First-principles data

15R-SiC, -1.2% equibiaxial strain in (0001) | DFT (LDA) | mean electron mass: 0.35 m_e; vs measured: unstrained SiC (15R, R3m): electron mass = 1 m_e
TiMoRuCo in Pmmm | TPSS | density of states within about 0.2 eV of the Fermi level: 1.227 states/eV per atom | mean Fermi velocity: 3.720 10⁵ m/s